Computed values

At the GGA-PBEsol level, thallous selenide (space group P-3m1, #164) shows a lowest optical phonon at the zone centre (negative if imaginary) of 54.41 cm⁻¹. According to r²SCAN, ordered Hf<sub>0.5</sub>Zr<sub>0.5</sub>V<sub>5</sub> (space group C2/m, #12) (+1.6% biaxial strain in the (001) plane) has a volume of 14.9 Å³/atom.